r2SCAN run on Zr3NbRu4 (Pmmm, orthorhombic) finished: nearest neighbours (Nb–Ru) = 2.75 Å, nearest neighbours (Zr–Ru) = 2.77 Å
r2SCAN run on Pd5GeBi (P4/mmm) finished: absorption of a small sphere in water (400 to 700 nm) = 17 μm²/μm³, absorption of a small sphere in water (700 to 1350 nm) = 4.4 μm²/μm³
r2SCAN run on La2Cu3Ga (Fmmm, orthorhombic) finished: states at the Fermi level = 0.87 per eV per atom
r2SCAN run on InGa14Sn (Amm2, orthorhombic) finished: states at Fermi level with spin-orbit coupling = 0.36 per eV per atom
r2SCAN run on Ge2TeS (P21/m) finished: gap slope with pressure = -175 meV/GPa, computed gap slope with log volume = 3.22 eV, computed least direct gap slope with log volume = 2.74 eV, hydrostatic bulk modulus = 18.3 GPa
r2SCAN run on Ca6N3I2Br (P-3m1, trigonal) finished: energy above hull = 4 meV/atom, cohesive energy = 4.02 eV/atom, density = 3.88 g/cm³, formation energy with spin-orbit coupling = -1.457 eV/atom
r²SCAN shifted to the HSE06 gap run on Cs2ZrGe2O7 (C2/c, monoclinic) finished: onset of direct absorption at 1 per μm = 6.35 eV, computed onset above band gap = 0.54 eV, onset of direct absorption at 10 per μm = 6.74 eV, direct absorption at 589 nm = 0.00 per μm, efficiency of an ideal solar cell 0.5 μm thick by direct absorption = 0.0 %
r²SCAN+rVV10 shifted to the HSE06 gap run on SrGaAlTe4 (P4/nbm, tetragonal) finished: refractive index at 589 nm (across c) = 2.96, refractive index at 589 nm (along c) = 3.28